DFT results

Formula  System  Theory  Remark  IAO partial charge on As in the ground state [e]
Al2O3/In0.5Ga0.5As(110) interface  As atom (bonded to 2 Ga at 2.52 to 2.56 Å, 1 As at 2.57 Å and 1 In at 2.78 Å; 1.8 Å from the defect's centre; 1.4 Å into the In0.5Ga0.5As from the interface) at an As dangling bond (backed by two Ga and one In) with added F (charge 0; 0.3 Å into the amorphous Al2O3 from the interface) in a stack  HSE06  one small model of the interface; the alloy is an ordered stand-in; the passivant doesn't stay bonded at the defect; the defect has rebonded away from its first site  -0.04